Ca2(SO3)2·H2O [#60] by r²SCAN → b-axis electron effective mass 1.8 m0, me* along c 2.3 m0, effective electron mass in the a direction 36 m0
CaLaMnTiO6 [#7] by r2SCAN+U → energy above the ground-state hull 26 meV atom⁻¹, crystal density 5.35 g/cm3
Li6O(PO4)Br [F-43m] by r²SCAN → electric field gradient Vzz at Li 0.30 ×10²¹ V/m², Li-site field-gradient asymmetry parameter 0.79, abs(CQ) for Li 0.288 MHz, highest-frequency Li NQR line 0.158 MHz, electric field gradient Vzz at P 0.00 ×10²¹ V/m², electric field gradient Vzz at Br 0.00 ×10²¹ V/m²
gallaborane (GaH2(BH4)) [#15] by r2SCAN+rVV10 → first-neighbor distance r(B–H) 1.21 angstrom, first-neighbor distance r(Ga–H) 1.52 angstrom
KPbIF2 [Cmcm] by r²SCAN → me* along c 0.50 m0, effective electron mass in the a direction 0.84 m0, b-axis electron effective mass 2.0 m0
K2ScSi4O10F [#87] by r²SCAN → conduction-band effective mass 0.54 m0
MgNiPt6 [#123] by r²SCAN → first-neighbor distance r(Ni–Pt) 2.72 angstrom, shortest Pt–Pt bond length 2.72 angstrom, first-neighbor distance r(Mg–Pt) 2.75 angstrom
BaMg2PdGa [#123] by r²SCAN → plasma frequency 2.76 eV, rms Fermi velocity ⟨v_F²⟩^(1/2) 5.00 ×10⁵ m/s, figure of merit ρ0λ 35.5 ×10⁻¹⁶ Ω m², ωp,min 2.67 eV, ħω_p (max) 2.93 eV, product of resistivity and electron mean free path along the most favourable axis 30.5 ×10⁻¹⁶ Ω m²